crystal & space group & method & volume [Å³ per atom] \\
\hline
Bi$_4$Pb$_2$ZnHg & I$\bar{4}$ & HSE06 & 38.0 \\
GaSc$_6$YN$_8$ & Cmmm & PBEsol & 11.4 \\